reaction CH3OH* + F* → CH3O* + HF* on Mo(110) precovered with 10.7 F per nm², surface cell area 1.12 nm²; optB88-vdW//rev-vdW-DF2 (remark: the same calculation in rev-vdW-DF2 missed its lab check on clean surfaces' barriers; an adsorbed state may be short-lived; the layer has a lower arrangement that the search missed); reverse activation barrier from the separately adsorbed products: 0.38 eV